Computed values

formula & symmetry & case & functional & density of states N(E) averaged over approximately EF ± 0.2 eV [states/eV per atom] \\
\hline
ZnSnS2 & P4/nmm, tetragonal & pressurized to 2 GPa & DFT-LDA & 0.227 \\